Simulation summary

Task: estimate the PBE+U result for orthorhombic NaCrVO5 (Pmn21).
Answer: maximum local spin moment 1.190 Bohr magnetons

Q: What does DFT (r2SCAN) give for tetragonal ZnRhCrO4 (P4322)?
A: The maximum local spin moment is 2.870 Bohr magnetons.